Simulation summary

Within r2SCAN ΔSCF on r2SCAN+rVV10 geometries, a Cl atom (bonded to Cl, and to Hf of the surface) of intact adsorbed Cl2 on HfO2(-111) (monoclinic, hydroxylated, 2.3 terminal OH nm⁻² + 2.3 bridging OH nm⁻²) (surface coverage 0.76 nm⁻²) (remark: its lab check passed, but had no case like this; less sure, as electrons probably drifted into a level that the hole pulls down) is found to have a core-level Cl 2p3/2 binding energy (from the vacuum level of the adsorbate-free surface, calibrated to one measured line) of 205.57 eV.